- clean TiN(100), S atom (in F2S, which has no bond to the surface; bonded to 2 F) of reacted SF6 (split into F2S (with no bond to the surface) and 4 × F (on Ti)), coverage = 0.86/nm2: PBEsol ΔSCF on r²SCAN+rVV10 geometries (remark: its lab check passed, but had no case like this; other products may be lower; a charge-transfer final state, so the main line may lie higher) S 2p3/2 BE (vs. EF, one-point calibration to experiment) 164.69 eV
- gaseous ethanethiol (EtSH), S atom (bonded to H and C), one molecule in free space: r²SCAN ΔSCF on r²SCAN+rVV10 geometries S 2p3/2 CEBE (vs. vacuum, calibrated to one measured line) 169.17 eV, S 2p3/2 core-level shift with respect to S bound to 2 H atoms in gaseous H2S -1.03 eV, initial-state contribution to the sulfur 2p3/2 chemical shift from sulfur with 2 bonded hydrogen neighbours in H2S vapour -0.43 eV, S 2p3/2 BE shift due to final-state effects, referenced to S with 2 bonded H neighbors in H2S vapor -0.60 eV